Simulation summary

formula & space group & system & theory & remark & result \\
\hline
KMgSb & P4/nmm & n-type carriers & r2SCAN with spin–orbit coupling & - & Seebeck coefficient at 600 K (doping 1e+18 per cm³) -482 μV/K; Seebeck coefficient at 600 K (doping 1e+19 per cm³) -289 μV/K; Seebeck coefficient at 600 K (doping 1e+20 per cm³) -136 μV/K; Seebeck coefficient at 600 K (doping 1e+21 per cm³) -89 μV/K \\
ordered ZnTe₀.₂Se₀.₈ & I4̄m2 & holes & HSE06 with spin–orbit coupling & - & Seebeck coefficient at 600 K (doping 1e+18 per cm³) 571 μV/K; Seebeck coefficient at 600 K (doping 1e+19 per cm³) 377 μV/K; Seebeck coefficient at 600 K (doping 1e+20 per cm³) 215 μV/K; Seebeck coefficient at 600 K (doping 1e+21 per cm³) 103 μV/K \\
La₃BiO₃ & C2/m & holes & HSE06 with spin–orbit coupling & - & Seebeck coefficient at 600 K (doping 1e+18 per cm³) 594 μV/K; Seebeck coefficient at 600 K (doping 1e+19 per cm³) 397 μV/K; Seebeck coefficient at 600 K (doping 1e+20 per cm³) 214 μV/K; Seebeck coefficient at 600 K (doping 1e+21 per cm³) 59 μV/K \\
Sb(SeO₃)F & P2₁/m & n-type carriers & HSE06 with spin–orbit coupling & - & Seebeck coefficient at 600 K (doping 1e+18 per cm³) -742 μV/K; Seebeck coefficient at 600 K (doping 1e+19 per cm³) -544 μV/K; Seebeck coefficient at 600 K (doping 1e+20 per cm³) -346 μV/K; Seebeck coefficient at 600 K (doping 1e+21 per cm³) -154 μV/K \\
ordered CuAlTe₁.₅S₀.₅ & C2 & holes & HSE06 with spin–orbit coupling & - & Seebeck coefficient at 600 K (doping 1e+18 per cm³) 562 μV/K; Seebeck coefficient at 600 K (doping 1e+19 per cm³) 368 μV/K; Seebeck coefficient at 600 K (doping 1e+20 per cm³) 204 μV/K; Seebeck coefficient at 600 K (doping 1e+21 per cm³) 102 μV/K \\
PtIn₆Si₂O₉ & Fm3̄m & holes & HSE06 with spin–orbit coupling & - & Seebeck coefficient at 600 K (doping 1e+18 per cm³) 781 μV/K; Seebeck coefficient at 600 K (doping 1e+19 per cm³) 583 μV/K; Seebeck coefficient at 600 K (doping 1e+20 per cm³) 384 μV/K; Seebeck coefficient at 600 K (doping 1e+21 per cm³) 183 μV/K \\
Cu₂MoO₄ & Fd3̄m & holes & r2SCAN with spin–orbit coupling & The undoped crystal's own electrons and holes change the coefficient by 10 μV/K or more up to 10¹⁸ per cm³ at 600 K and up to 10²⁰ at 900 K, and the second set's often at heavier doping and lower temperature too. Those values, of which some even have their sign reversed, hang on the gap, and on giving electrons and holes the same relaxation time. r2SCAN usually makes a gap too narrow. HSE06 gives these bands a gap of 1.94 eV & Seebeck coefficient at 600 K (doping 1e+18 per cm³) 826 μV/K; Seebeck coefficient at 600 K (doping 1e+19 per cm³) 672 μV/K; Seebeck coefficient at 600 K (doping 1e+20 per cm³) 475 μV/K; Seebeck coefficient at 600 K (doping 1e+21 per cm³) 279 μV/K \\
orthorhombic-I ZrO₂ & Pbca & n-type carriers & HSE06 with spin–orbit coupling & - & Seebeck coefficient at 600 K (doping 1e+18 per cm³) -727 μV/K; Seebeck coefficient at 600 K (doping 1e+19 per cm³) -529 μV/K; Seebeck coefficient at 600 K (doping 1e+20 per cm³) -332 μV/K; Seebeck coefficient at 600 K (doping 1e+21 per cm³) -146 μV/K \\
D024 TiPt₃ & - & holes & r2SCAN with spin–orbit coupling & The undoped crystal's own electrons and holes change the coefficient by 10 μV/K or more up to 10²¹ per cm³ at 300 K, up to 10²¹ at 600 K and up to 10²¹ at 900 K, and the second set's often at heavier doping and lower temperature too. Those values, of which some even have their sign reversed, hang on the overlap, and on giving electrons and holes the same relaxation time. HSE06 gives these bands no gap & Seebeck coefficient at 600 K (doping 1e+18 per cm³) 23 μV/K; Seebeck coefficient at 600 K (doping 1e+19 per cm³) 24 μV/K; Seebeck coefficient at 600 K (doping 1e+20 per cm³) 29 μV/K; Seebeck coefficient at 600 K (doping 1e+21 per cm³) 72 μV/K \\
rock-salt SrPo & - & n-type carriers & r2SCAN with spin–orbit coupling & - & Seebeck coefficient at 600 K (doping 1e+18 per cm³) -569 μV/K; Seebeck coefficient at 600 K (doping 1e+19 per cm³) -371 μV/K; Seebeck coefficient at 600 K (doping 1e+20 per cm³) -184 μV/K; Seebeck coefficient at 600 K (doping 1e+21 per cm³) -56 μV/K \\
LaAgPb & P6₃mc & n-type carriers & r2SCAN with spin–orbit coupling & The undoped crystal's own electrons and holes change the coefficient by 10 μV/K or more up to 10²¹ per cm³ at 300 K, up to 10²¹ at 600 K and up to 10²¹ at 900 K, and the second set's often at heavier doping and lower temperature too. Those values hang on the overlap, and on giving electrons and holes the same relaxation time. r2SCAN can close a real gap & Seebeck coefficient at 600 K (doping 1e+18 per cm³) -44 μV/K; Seebeck coefficient at 600 K (doping 1e+19 per cm³) -46 μV/K; Seebeck coefficient at 600 K (doping 1e+20 per cm³) -61 μV/K; Seebeck coefficient at 600 K (doping 1e+21 per cm³) -74 μV/K \\
CdGaSbS & R3m & holes & r2SCAN with spin–orbit coupling & The undoped crystal's own electrons and holes change the coefficient by 10 μV/K or more up to 10¹⁸ per cm³ at 600 K and up to 10¹⁹ at 900 K, and the second set's often at heavier doping and lower temperature too. Those values hang on the gap, and on giving electrons and holes the same relaxation time. r2SCAN usually makes a gap too narrow. HSE06 gives these bands a gap of 0.68 eV & Seebeck coefficient at 600 K (doping 1e+18 per cm³) 376 μV/K; Seebeck coefficient at 600 K (doping 1e+19 per cm³) 252 μV/K; Seebeck coefficient at 600 K (doping 1e+20 per cm³) 110 μV/K \\
RbAu(SeO4)2 & C2/m & holes & HSE06 with spin–orbit coupling & The holes are so heavy that they may hop rather than move in bands, which the calculation assumes & Seebeck coefficient at 600 K (doping 1e+18 per cm³) 792 μV/K; Seebeck coefficient at 600 K (doping 1e+19 per cm³) 594 μV/K; Seebeck coefficient at 600 K (doping 1e+20 per cm³) 395 μV/K; Seebeck coefficient at 600 K (doping 1e+21 per cm³) 191 μV/K \\
alpha-BaHf(PO₄)₂ & - & n-type carriers & HSE06 with spin–orbit coupling & - & Seebeck coefficient at 600 K (doping 1e+18 per cm³) -674 μV/K; Seebeck coefficient at 600 K (doping 1e+19 per cm³) -476 μV/K; Seebeck coefficient at 600 K (doping 1e+20 per cm³) -286 μV/K; Seebeck coefficient at 600 K (doping 1e+21 per cm³) -119 μV/K \\
ordered Hf₀.₈₇₅Zr₀.₁₂₅O₂ & P1̄ & holes & DFT-HSE06 & - & Seebeck coefficient at 600 K (doping 1e+18 per cm³) 738 μV/K; Seebeck coefficient at 600 K (doping 1e+19 per cm³) 540 μV/K; Seebeck coefficient at 600 K (doping 1e+20 per cm³) 342 μV/K; Seebeck coefficient at 600 K (doping 1e+21 per cm³) 144 μV/K \\
BaCa2Y6O12 & P-6 & electrons & r2SCAN with spin–orbit coupling & - & Seebeck coefficient at 600 K (doping 1e+18 per cm³) -620 μV/K; Seebeck coefficient at 600 K (doping 1e+19 per cm³) -422 μV/K; Seebeck coefficient at 600 K (doping 1e+20 per cm³) -226 μV/K; Seebeck coefficient at 600 K (doping 1e+21 per cm³) -27 μV/K \\
Ti₂FeNiSb₂ & R3m & holes & r2SCAN with spin–orbit coupling & The undoped crystal's own electrons and holes change the coefficient by 10 μV/K or more up to 10¹⁹ per cm³ at 900 K, and the second set's often at heavier doping and lower temperature too. Those values hang on the gap, and on giving electrons and holes the same relaxation time. HSE06 gives these bands a gap of 1.50 eV & Seebeck coefficient at 600 K (doping 1e+18 per cm³) 749 μV/K; Seebeck coefficient at 600 K (doping 1e+19 per cm³) 551 μV/K; Seebeck coefficient at 600 K (doping 1e+20 per cm³) 356 μV/K; Seebeck coefficient at 600 K (doping 1e+21 per cm³) 183 μV/K \\
orthorhombic Ca₂Si & - & n-type carriers & HSE06 with spin–orbit coupling & - & Seebeck coefficient at 600 K (doping 1e+18 per cm³) -495 μV/K; Seebeck coefficient at 600 K (doping 1e+19 per cm³) -306 μV/K; Seebeck coefficient at 600 K (doping 1e+20 per cm³) -164 μV/K; Seebeck coefficient at 600 K (doping 1e+21 per cm³) -72 μV/K \\
YZrF₇ & P2₁ & n-type carriers & HSE06 with spin–orbit coupling & - & Seebeck coefficient at 600 K (doping 1e+18 per cm³) -752 μV/K; Seebeck coefficient at 600 K (doping 1e+19 per cm³) -554 μV/K; Seebeck coefficient at 600 K (doping 1e+20 per cm³) -356 μV/K; Seebeck coefficient at 600 K (doping 1e+21 per cm³) -162 μV/K \\
alpha-BiB₃O₆ & - & n-type carriers & r2SCAN with spin–orbit coupling & - & Seebeck coefficient at 600 K (doping 1e+18 per cm³) -649 μV/K; Seebeck coefficient at 600 K (doping 1e+19 per cm³) -451 μV/K; Seebeck coefficient at 600 K (doping 1e+20 per cm³) -259 μV/K; Seebeck coefficient at 600 K (doping 1e+21 per cm³) -110 μV/K \\
MgAl₂Si₂ & P3̄m1 & holes & r2SCAN with spin–orbit coupling & The undoped crystal's own electrons and holes change the coefficient by 10 μV/K or more up to 10²¹ per cm³ at 300 K, up to 10²¹ at 600 K and up to 10²¹ at 900 K, and the second set's often at heavier doping and lower temperature too. Those values, of which some even have their sign reversed, hang on the overlap, and on giving electrons and holes the same relaxation time. r2SCAN can close a real gap. HSE06 gives these bands no gap & Seebeck coefficient at 600 K (doping 1e+18 per cm³) -29 μV/K; Seebeck coefficient at 600 K (doping 1e+19 per cm³) -28 μV/K; Seebeck coefficient at 600 K (doping 1e+20 per cm³) -24 μV/K; Seebeck coefficient at 600 K (doping 1e+21 per cm³) 23 μV/K \\
CsBeF₃ & Pnma & holes & r2SCAN with spin–orbit coupling & The holes are so heavy that they may hop rather than move in bands, which the calculation assumes & Seebeck coefficient at 600 K (doping 1e+18 per cm³) 848 μV/K; Seebeck coefficient at 600 K (doping 1e+19 per cm³) 650 μV/K; Seebeck coefficient at 600 K (doping 1e+20 per cm³) 452 μV/K; Seebeck coefficient at 600 K (doping 1e+21 per cm³) 253 μV/K \\
C₈HCsN₄O₂ & P1̄ & n-type carriers & r2SCAN with spin–orbit coupling & The electrons are so heavy that they may hop rather than move in bands, which the calculation assumes & Seebeck coefficient at 600 K (doping 1e+18 per cm³) -770 μV/K; Seebeck coefficient at 600 K (doping 1e+19 per cm³) -572 μV/K; Seebeck coefficient at 600 K (doping 1e+20 per cm³) -374 μV/K; Seebeck coefficient at 600 K (doping 1e+21 per cm³) -174 μV/K \\
luzonite-type In₀.₂₅Ga₀.₇₅N & - & holes & r2SCAN with spin–orbit coupling & - & Seebeck coefficient at 600 K (doping 1e+18 per cm³) 747 μV/K; Seebeck coefficient at 600 K (doping 1e+19 per cm³) 549 μV/K; Seebeck coefficient at 600 K (doping 1e+20 per cm³) 352 μV/K; Seebeck coefficient at 600 K (doping 1e+21 per cm³) 163 μV/K \\